Computed values

## CrB-type ZrSi
DFT-PBEsol results
electrical resistivity at 300 K: 11.9 uOhm cm
expt.: ZrSi (phase not stated): resistivity 49.4 μΩ cm (293 K)

## VSiSb [P4/nmm]
DFT-PBEsol results
remark: doubtful
electrical resistivity at 300 K: 21.4 uOhm cm

## Zr2Au [I4/mcm]
DFT-PBEsol results
electrical resistivity at 300 K: 74.6 uOhm cm

## TaWNb [Amm2]
DFT-PBEsol results
electrical resistivity at 300 K: 10.0 uOhm cm